Task: estimate the LDA result for a Zr_{V} center in cubic VC (1 of 16 replaced).
Answer: density of states within about 0.4 eV of the Fermi energy 0.548 states/eV per atom

As measured, CdGeAs2 (I-42d) has a formation enthalpy of -64.8 kJ/mol.
Task: estimate the r2SCAN result for chalcopyrite CdGeAs2 in I-42d.
Answer: formation energy -0.2 eV per atom

In experiments on SnO (P4/nmm), the electron affinity is 3.8 eV (printed film about 4 nm thick, UPS).
Task: estimate the r2SCAN+rVV10 result for a freestanding sheet of alpha-SnO in P4/nmm (2L).
Answer: electron affinity 3.5 eV

Task: estimate the rVV10 result for an Oᵢ⁰ center in Mo₂SBr₂ in Cmcm (vs. pure elements, 30 atoms/cell).
Answer: E_form 0.4 eV

In experiments on AlCu (C2/m), the band gap is 0 eV (metallic, no gap).
Q: What does revPBE give for eta2-AlCu?
A: The computed band gap Eg is 0.0 eV.

Q: What does PBEsol give for a Pt_{Ge}⁰ center (7-fold site) in PtPdGe₂ in P2₁ (simulation box of 32 atoms)?
A: The density of states within about 0.4 eV of the Fermi energy is 0.362 states/eV per atom.

Task: estimate the PBEsol result for the (10-10) facet of Zr₃C₂N in P6₃22 (film thickness 14.6 Å).
Answer: vacuum work function 3.3 eV

Task: estimate the PBE result for a Hᵢ⁰ center in fluorite-type CoSi₂ in Fm-3m (24-atom simulation cell, Co-rich chemical potentials).
Answer: E_form 0.9 eV

Task: estimate the PBEsol result for α-quartz GeO₂.
Answer: highest zone-center phonon frequency of the computed cell 902.2 cm-1

Task: estimate the PBE result for the (110) facet of bcc Fe in Im-3m (film thickness 16.0 Å).
Answer: net magnetic moment μ 2.3 Bohr magnetons per atom

Task: estimate the PBEsol result for NbHf₃O₈ in C222.
Answer: formation energy -3.3 eV per atom

Task: estimate the PBEsol result for AuCuAl₂ in P2₁/m.
Answer: length of lattice vector a 6.205 Å, b lattice parameter 3.145 Å and length of lattice vector c 6.312 Å

Task: estimate the PET-OMat-S (machine-learned potential) result for Zr₂In₂CN₃ in P4/mmm.
Answer: mean atomic volume 13 A^3/atom

Q: What does HSE06@PBE give for a freestanding sheet of ordered W₀.₅Mo₀.₅O₃ in Pm (1L) (remark: doubtful)?
A: The VBM depth below vacuum is 9.3 eV.

Task: estimate the PBEsol result for ordered Cd₀.₆Zn₀.₄S₀.₆Te₀.₂Se₀.₂ in P1.
Answer: average distance between Te and its 4 nearest neighbours 2.719 Å

Task: estimate the HSE06 result for the (001) facet of arsenopyrite-type RuSbTe (film thickness 9.1 Å).
Answer: vacuum work function 4.5 eV

Task: estimate the LDA result for Ti₂TaNi₃Ge₃ in Amm2.
Answer: computed band gap Eg 0.0 eV

Q: What does r2SCAN+D3(BJ) give for ordered GaTe₀.₅Se₀.₅ in P-3m1?
A: The direction-averaged hole mass mh (harmonic mean) is 0.260 m0.

Experiment gives undoped MgTe (β, wurtzite, P63mc) a band gap of 3.49 eV (direct).
Task: estimate the HSE06 result for a S_{Te} center in wurtzite MgTe (1 of 18 replaced).
Answer: computed widest gap in the density of states around EF 3.207 eV and computed energy gap between occupied and unoccupied states 3.207 eV

Q: What does PBE give for a V_{Al}⁰ center (site 2 of 2) in In₂GaAl₃P₆ in Cm (simulation box of 36 atoms) (remark: doubtful: the moment doesn't fit the electron count, so bands are partly filled on this k-mesh)?
A: The net spin magnetic moment per cell is 1.111 μB and the largest local magnetic moment (spin contribution) is 0.194 μB.

Q: What does GFN1-xTB (tight binding) give for Al₁₂P₁₀SbAs in Amm2?
A: The compression modulus is 58 GPa.

Task: estimate the LDA result for an Yᵢ⁰ center in Ge₂Y₂Te₅ in P-3m1 (vs. pure elements, 36 atoms/cell) (remark: doubtful: it includes the strain energy of another functional's geometry).
Answer: E_form -2.0 eV

Q: What does PET-OMat-S (machine-learned potential) give for Cd₁₂S₉TeSe₂ in P31m?
A: The polycrystalline shear wave velocity is 1.839 km s⁻¹ and the Debye characteristic temperature from elastic data is 203.9 K.

Q: What does PBEsol give for the (010) facet of FeNiB₂ in P2₁/m (film thickness 10.6 Å)?
A: The vacuum work function is 5.4 eV.